{"compound": "Sr2Os3B5", "space_group": "No. 5", "system": "osmium-189 Mössbauer spectra", "method": "r²SCAN", "mean isomer shift δ (vs. ¹⁸⁹Ir source) [mm/s]": -0.47}
{"compound": "Na2Os2O7", "space_group": "No. 74", "system": "osmium-189 Mössbauer spectra", "method": "r²SCAN", "mean isomer shift δ (vs. ¹⁸⁹Ir source) [mm/s]": -0.90}